First-principles data

DFT (PBEsol) gives MgK2GeSe4 (I-42m) a volume of 26.2 Å³/atom.
rVV10 gives TiHfSe3Te (P3m1) a density of states within about 0.2 eV of the Fermi level of 0.372 states/eV per atom, a shear modulus (Hill average) of 20.33 GPa, a Young's modulus (Hill average) of 50.68 GPa, an elastic constant C11 of 86.62 GPa, an elastic constant C12 of 19.56 GPa and an elastic constant C13 of 15.33 GPa.
DFT (PBEsol) predicts that SnGePb (P3m1) has a density of 6.808 g/cm³, a mean distance to the nearest neighbour of 2.720 Å, a lattice constant a of 4.453 Å, a lattice constant c of 22.64 Å and a mean distance from the Pb site to its 4 nearest neighbours of 2.861 Å.
PET-OMat-S (machine-learned potential) gives Ga2S2Se (Cc) a volume of 24.4 Å³/atom.
SCAN+rVV10 gives V2Cu2MgBaO8 (P-3) a formation energy of -2.50 eV/atom.
BEEF-vdW predicts that Cs2SN2 (R-3m) has a bulk modulus of 13 GPa.
DFT-LDA predicts that Cu3Au-type Pt3Sn has a density of states within about 0.4 eV of the Fermi level of 0.330 states/eV per atom.
DFT (PBEsol) predicts that Ba2Ag2SeTeCl2 (P4mm) has an elastic Debye temperature of 176.4 K.
revTPSS predicts that InNaRb2Cl6 (Fm-3m) has a median energy of the optical transitions of 9.535 eV.
r2SCAN meta-GGA gives Ba5Te3SSe (Cm) a volume of 40.2 Å³/atom.
MACE-MPA-0+D3(BJ) (machine-learned potential) predicts that Bi2Te5 (C2/m) (remark: doubtful: it relaxed to a cell whose proportions differ from the given one's by over 8%) has a formation energy of -0.06 eV/atom.
HISS predicts that Ga2SrBaGe2 (P4mm) has a density of states within about 0.2 eV of the Fermi level of 0.264 states/eV per atom.
DFT (PBEsol) gives AlInCdTe4 (I-4) a volume of 33.4 Å³/atom.
DFT (PBEsol) gives SnZnSb2 (P-4m2) (remark: without LO-TO splitting) a highest zone-center phonon frequency of 204 cm-1.
PET-MAD-S 1.6 (machine-learned potential) gives hexagonal HfB2 (+0.75% (10-10) biaxial strain) an energy relative to the unstrained cell of 1.685 meV/atom and a mean in-plane stress, positive in tension of 3.601 GPa.
mTASK gives Sc4S4TeSe (Imm2) (remark: doubtful) a hole mass (harmonic mean over directions) of 4.016 m_e.
DFT-LDA gives chalcopyrite AlAgSe2 (remark: doubtful: it includes the strain energy of another functional's geometry) an energy relative to the P-4m2 structure of -35.89 meV/atom.
HSE06+D3 gives AsAt3 (R-3) (at a pressure of 3 GPa) (remark: without LO-TO splitting) a highest zone-center phonon frequency of 195 cm-1.
HSEsol gives ZnIrLa (P-6m2) (remark: without LO-TO splitting) a highest zone-center phonon frequency of 220 cm-1.
PBE0 gives InScSb2S6 (R3m) (-3% (0001) biaxial strain) a theoretical band gap of 1.30 eV.
DFT-LDA gives AlGa3NAs3 (Cm) a volume of 18.9 Å³/atom.
HSE06 hybrid DFT predicts that MgSrCs2I2Br4 (I4/mmm) has a theoretical band gap of 4.76 eV.
BEEF-vdW gives MgVAsO2F8 (Cm) a volume of 15.2 Å³/atom.
DFT (PBEsol) predicts that Ga3PAs2 (P3m1) has a lowest optical phonon at the zone centre (negative if imaginary) of 55.62 cm⁻¹, a mean lattice thermal conductivity at 300 K of 32.30 W/(m K), a lattice thermal conductivity across the c axis at 300 K of 33.66 W/(m K), a lattice thermal conductivity along the c axis at 300 K of 29.59 W/(m K) and a mean lattice thermal conductivity at 300 K with a single isotope of each element of 32.98 W/(m K).
PET-OMat-S (machine-learned potential) gives AuTa (P4/nmm) (using the TaPt cell parameters) a lowest optical phonon at the zone centre (negative if imaginary) of 103.2 cm⁻¹.
DFT (PBEsol) predicts that SnY6SiC2 (Fm-3m) has a density of states within about 0.2 eV of the Fermi level of 0.401 states/eV per atom, a shear modulus (Hill average) of 67.99 GPa, a Young's modulus (Hill average) of 162.9 GPa, an elastic constant C11 of 203.0 GPa, an elastic constant C12 of 33.33 GPa and an elastic constant C44 of 58.59 GPa.
r2SCAN meta-GGA predicts that Rh2MoW (P4/mmm) has a formation energy of -0.17 eV/atom.
r2SCAN meta-GGA gives HgCuNaSiSSe3 (P1) a density of 5.040 g/cm³, a mean distance to the nearest neighbour of 2.343 Å, a lattice constant a of 5.777 Å, a lattice constant b of 5.836 Å, a lattice constant c of 6.943 Å and a mean distance from the Si site to its 4 nearest neighbours of 2.257 Å.
PET-MAD-S 1.6 (machine-learned potential) gives In5GaAs3P3 (P3m1) (remark: without LO-TO splitting) a highest zone-center phonon frequency of 332 cm-1.
r2SCAN meta-GGA predicts that Sr3W2O9 (R-3m) has a volume of 12.8 Å³/atom.
PET-OMAD-S (machine-learned potential) gives Al3Ga5P8 (R3m) (remark: without LO-TO splitting) a highest zone-center phonon frequency of 453 cm-1.
OFR2 gives Sn2ZrS3Se3 (R3) a mean electron effective mass of 0.56 m_e.